Calculated properties

At the r2SCAN meta-GGA level, TiRh3B (space group Pm-3m) shows a magnetization M of 0.00 μB per atom.